Simulation summary

r2SCAN+rVV10 run on adsorbate-free Mo(110), band of the symmetric Mo-O stretch of O bonded to C and two Mo (mixed with the Mo-C stretch of C bonded to Co, three Mo and O; one mode per cell) at the reacting site after the step CoCp(CO)2 → Co(C5H5)(CO)* + CO*, computational cell 1.1 nm² in area (remark: not checked against measurements; the product may have lower forms) finished: infrared intensity (per cell, field normal to the surface) = 0.2 km/mol